First-principles data

Nb2MoSb in Ama2; r2SCAN; 11 component of the elastic stiffness tensor in Voigt notation 352 GPa; 12 component of the elastic stiffness tensor in Voigt notation 118 GPa; 13 component of the elastic stiffness tensor in Voigt notation 117 GPa; 22 component of the elastic stiffness tensor in Voigt notation 332 GPa; 23 component of the elastic stiffness tensor in Voigt notation 155 GPa; 33 component of the elastic stiffness tensor in Voigt notation 336 GPa
AcTeCl in P4/nmm; r2SCAN+rVV10; conduction-band density-of-states effective mass 0.41 m₀; Nc at 300 K 6.6e+18 cm⁻³; energy difference between the first and second conduction bands 1.34 eV; effective mass of holes 1.1 m₀; m*_DOS,h 1.5 m₀; effective density of states for holes at T = 300 K 4.8e+19 cm⁻³
AgPS3 in C2/m; r2SCAN; incompressibility 17 GPa
TaGaAl in Cmcm; r2SCAN; ε″ (interband, 0.5 eV) 34; ε″ (interband, 0.75 eV) 27; ε″ (interband, 1 eV) 22; ε″ (interband, 1.25 eV) 18; ε″ (interband, 1.5 eV) 17; ε″ (interband, 2 eV) 15